Simulation summary

compound, symmetry, case, theory, remark, result
"NbCl5 adsorbed on Si(111), with one H on each top Si atom", -, "coverage 0.87 per nm², intact", r²SCAN+rVV10, -, surface distortion energy 0.04 eV; adsorbate deformation energy 0.14 eV; interaction energy of the deformed adsorbate and surface -0.56 eV; nonlocal dispersion contribution to the adsorption energy -0.37 eV; ΔE_ZPE on adsorption 0.01 eV; highest-frequency harmonic mode of the adsorbate 435 cm-1
amorphous In-Ga-Zn oxide (In:Ga:Zn = 1:3:6), -, "O atom (bonded to 1 Ga and 3 Zn; 3.49 Å from the defect) at interstitial H (charge -1; as a hydroxyl; nearest metals Ga at 2.5 Å, Zn at 2.5 Å, In at 3.0 Å, In at 3.0 Å and Ga at 3.0 Å)", LAK on r²SCAN geometries, "such values missed their lab check; a learned potential made the glass; it may ionize in a larger cell; metals trap two of the electrons, and in HSE06 such forms are almost never as stable as charge +1", ¹⁷O quadrupolar coupling constant C_Q -2.45 MHz
α-quartz SiO2, P3221, "Zr on Si's site next to interstitial H, net spin 1 μB at charge 0 and 0 μB at charge -1, in a metastable form at charge 0", DD-r²SCAN, one charge is never the lowest (negative U), total mass-weighted distortion ΔQ (0/-1) 4.38 amu^½ Å; largest single-atom relaxation between charge states 0 and -1 1.03 angstrom
CaF2, Fm-3m, "vacancy of Ca, net spin 1 μB at charge -1 and 0 μB at charge -2", HISS, -, total mass-weighted distortion ΔQ (-1/-2) 5.26 amu^½ Å; largest single-atom relaxation between charge states -1 and -2 0.94 angstrom